cadmium metastannate in R3c, (11-20) facet, 8.3 Å thin film
functional: PBEsol+D3
electron affinity: 5.61 eV

γ-manganese selenide, (10-10) facet, 3.6 Å thin film
functional: r2SCAN+SOC
remark: not the ground state
electron affinity: 3.52 eV

cadmium oxide in Pm-3n, (110) facet, 8.8 Å thin film
functional: DFT-PBEsol
electron affinity: 4.91 eV

KAuCl2 in P63/mmc, (11-20) surface, 12.4 Å film
functional: WC
electron affinity: 2.02 eV

Pb2SnS2Te in P-3m1, (10-10) surface, 14.8 Å film
functional: DFT-PBEsol
electron affinity: 4.12 eV

KLi2LuSb2 in P-3m1, (11-20) surface, 11.5 Å film
functional: DFT (r2SCAN)
electron affinity: 2.67 eV

Fr₂SnI₄ in I4/mmm, (100) facet, 9.2 Å thin film
functional: DFT (r2SCAN)
electron affinity: 3.36 eV

Cs₂TlAs in P2₁/m, (010) facet, 5.0 Å thin film
functional: DFT-PBEsol
electron affinity: 1.15 eV

Ba2Sn3O8 in C2/m, (110) surface, 11.4 Å film
functional: DFT-PBEsol
electron affinity: 2.98 eV

Ca4BiTe2Br in I4/mmm, (100) surface, 12.5 Å film
functional: rev-vdW-DF2
electron affinity: 2.95 eV

SnGe₂Se₂Te in Cmc2₁, (110) facet, 5.7 Å thin film
functional: HSEsol
electron affinity: 3.43 eV

NbSeSI₂ in P-1, freestanding sheet, number of layers: 1
functional: optB88-vdW
electron affinity: 3.93 eV

Ga₂Se₅ in C2/m, freestanding sheet, 2-layer-thick film
functional: HSE12s
electron affinity: 3.76 eV

SrRuOsO₆ in P312, (11-20) facet, 10.5 Å thin film
functional: DFT-PBEsol
electron affinity: 4.60 eV

ZrTiAs2Te2 in Imm2, (100) surface, 3.6 Å film
functional: HISS
electron affinity: 4.27 eV

strontium tungstate in Cmc2₁, (010) facet, 14.5 Å thin film
functional: HISS
electron affinity: 4.01 eV